* Ni at the coincidence interface of Ru(0001) with N-terminated WC-type TaN(0001), one solute atom per 1.01 nm², matched at 16:13 surface cells, rotated by 13.9°, TaN strained by 2.2% and 2.2%: r2SCAN (remark: not checked against measurements; an idealized interface, with no sites tried inside the TaN; the fracture surfaces are metastable) ΔE_seg^s, bulk Ru substitutional site → Ru fracture surface (negative if segregation is favored) -0.42 eV
* Al-segregated Ru(0001)/TiN(001) coincidence interface, Γ = 1/1.01 atoms/nm², 16:11 interface supercell, twisted by 4.3°, TiN lattice strained 3.1% and -0.2%: r2SCAN (remark: not checked against measurements; an idealized interface, with no sites tried inside the TiN) surface segregation energy E_seg^surf relative to substitution in bulk Ru, solute on the TiN fracture surface (negative if bound) 1.66 eV
* Mg at the coincidence interface of Ru(0001) with N-terminated wurtzite AlN(000-1), one solute atom per 0.76 nm², matched at 4:3 surface cells, rotated by 30°, AlN strained by 0.5% and 0.5%: r2SCAN (remark: not checked against measurements; an idealized interface, with no sites tried inside the AlN) ΔE_seg^s, bulk Ru substitutional site → Ru fracture surface (negative if segregation is favored) -1.76 eV